DFT results

ordered W0.5Mo0.5N (P3m1), (11-20)-oriented surface, 4.4 Å thick film by PBEsol → N(E) within ~0.2 eV of EF 0.478 states/eV per atom